Relaxed structures from a DFT study of the gas-phase insertion SiH(CH3)3 + GeH2 → CH3GeH2SiH(CH3)CH3

They can include metastable forms and fragments. Learned potentials proposed many of the starting structures.

A free molecule (3 C, 1 Ge, 12 H and 1 Si atoms, singlet), relaxed in ωB97X-D3(BJ):
17
pbc="F F F"
C 1.6 -1.64 -0.75
H 1.055 -2.334 -0.093
H 1.066 -1.584 -1.711
H 2.603 -2.052 -0.934
Ge 1.708 0.135 0.074
H 2.516 1.066 -0.857
H 2.501 0.021 1.395
Si -0.47 0.98 0.45
H -0.381 2.332 1.076
C -1.39 -0.178 1.606
H -2.416 0.178 1.79
H -1.455 -1.188 1.17
H -0.879 -0.261 2.577
C -1.372 1.113 -1.19
H -2.398 1.49 -1.049
H -1.437 0.127 -1.677
H -0.85 1.796 -1.878
